Computed values

At the HSE06 level, ScZn3InO6 (R3m) shows a calculated smallest direct gap of 2.601 eV.